Simulation summary

1. C14 SrMg2 (P63/mmc): r2SCAN meta-GGA G-modulus 17.6 GPa, elastic modulus 43.5 GPa, Poisson's ratio 0.23, volumetric mass density 2.40 g cm⁻³, bulk modulus of elasticity 27.2 GPa, A_U 0.14